DFT (r2SCAN) predicts that Y₈AsP₄S₃ (space group R3̄m, No. 166) has an enthalpy of formation of -2.1 eV/atom.